Formula & Space group & Case & Theory & r2SCAN BTE lattice thermal conductivity along c at 300 K [W m-1 K-1] & measured \\
\hline
CaSn4Te5 & R-3m & temperature: 300 & r²SCAN+rVV10 & 0.93 & - \\
LaNiI & P-3m1 & temperature: 300 & r²SCAN+rVV10 & 0.62 & - \\
Ge2Te3 & P1 & temperature: 300 & r²SCAN+D4 & 0.28 & - \\
indium sesquiselenide (In2Se3) & Cc & temperature: 300 & r²SCAN+rVV10 & 2.57 & In2Se3 (α): thermal conductivity = 1.05 W/(m K) (300 K) \\
HfZr2N4 & Pnma & temperature: 300 & r2SCAN & 3.97 & - \\
orthorhombic LuGaO3 & - & temperature: 300 & r2SCAN & 6.62 & - \\
Cu3PSe2S2 & C2 & temperature: 300 & r2SCAN & 3.07 & - \\
ZnBeTe2 & I-42d & temperature: 300 & r2SCAN & 15.08 & - \\